Simulation summary

Crystal, Case, Functional, Remark, Lower limit of log10 of the uptake rate on W(110) over that on Si3N4 (150 °C), Lower limit of log10 of the uptake rate on W(110) over that on Si3N4 (250 °C), Lower limit of log10 of the uptake rate on W(110) over that on Si3N4 (350 °C), Upper limit of log10 of the uptake rate on W(110) over that on Si3N4 (150 °C), Upper limit of log10 of the uptake rate on W(110) over that on Si3N4 (250 °C), Upper limit of log10 of the uptake rate on W(110) over that on Si3N4 (350 °C)
"bare W(110) vs. amorphous Si3N4, NH2 and NH densities 4.3 and 4.3 nm⁻²", "initial uptake of Mo(C6H6)2 after the inhibitor (dimethylamino)trimethylsilane (100 Pa; a full layer wherever it stays), 10 Pa precursor partial pressure", transition-state theory on rev-vdW-DF2//r2SCAN+rVV10 (no better than guessing on published processes), "this method missed its lab check on sticking probabilities; first steps on ideal surfaces, not a film's selectivity; one patch of a glass that a learned potential made; the limits are for a further step that takes 1 s or no time; the slab has a lower form; this approach missed its lab check on selectivity; uptake on Si3N4 may be too low; uptake on W(110) is rough", 0.8, 0.7, 0.7, 4.4, 3.5, 2.9